VRuGa in I4mm / DFT (r2SCAN) / unit-cell parameter a: 3.015 Å / c: 8.917 Å / ρ: 9.088 g/cm^3 / ⟨d_NN⟩: 2.558 Å / minimum atomic pair distance r_min: 2.521 Å
In3MnBa in Pm-3m / DFT (r2SCAN) / unit-cell parameter a: 5.185 Å / ρ: 6.395 g/cm^3 / ⟨d_NN⟩: 2.807 Å / mean In–neighbor distance (2 nearest neighbors): 2.592 Å
Ga2In3P4As in Cm / DFT (r2SCAN) / unit-cell parameter a: 13.46 Å / b-axis length: 4.065 Å / c: 10.00 Å
TiCu3Zn4 in P4/mmm, Pd substituting for Cu (site 3 of 3), 1 in 12 / DFT-PBEsol / unit-cell parameter a: 3.911 Å / c: 6.877 Å / average distance from the dopant site to its 12 nearest neighbors: 2.647 Å / relative variation of the volume per atom: 0.948 %
Au in Fm-3m, As substituting for Au, 1 in 27 / DFT (r2SCAN) / unit-cell parameter a: 4.130 Å / average distance from the dopant site to its 12 nearest neighbors: 2.925 Å / relative variation of the volume per atom: 0.464 %
TaHfN in P4/nmm, point defect Bi_Ta, 1 out of 8 / DFT (r2SCAN) / unit-cell parameter a: 3.263 Å / c: 8.024 Å / average distance from the dopant atom to the nearest neighboring atom: 2.447 Å / relative variation of the volume per atom: 1.104 %
SnAuAgBaSe4 in C2 / DFT (r2SCAN) / unit-cell parameter a: 10.26 Å / b-axis length: 8.515 Å / c: 7.022 Å
indium(II) sulfide (InS) in Pnnm, point defect Ca_In, 1 out of 16 / hybrid DFT (HSE06) / unit-cell parameter a: 4.608 Å / b-axis length: 10.85 Å / c: 3.986 Å / average distance from the dopant site to its 4 nearest neighbors: 2.826 Å / relative variation of the volume per atom: -2.355 %
NiFeSb6 in C2/m / DFT (r2SCAN) / unit-cell parameter a: 12.84 Å / b-axis length: 9.100 Å / c: 9.096 Å
NaCl-type gallium(II) telluride, point defect Ge_Ga, 1 out of 27 / DFT (r2SCAN) / unit-cell parameter a: 5.871 Å / average distance from the dopant site to its 6 nearest neighbors: 2.949 Å / relative variation of the volume per atom: 0.178 %
MnPSe4 in C2/m, point defect As_Se (next to 1 Mn and 2 P), 1 out of 24 / rVV10 / unit-cell parameter a: 11.86 Å / b-axis length: 3.559 Å / c: 6.250 Å / average distance from the dopant site to its 3 nearest neighbors: 2.461 Å / relative variation of the volume per atom: -0.632 %
In2Cu2SiS6 in Cc / DFT (r2SCAN) / unit-cell parameter a: 11.92 Å / b-axis length: 6.812 Å / c: 12.01 Å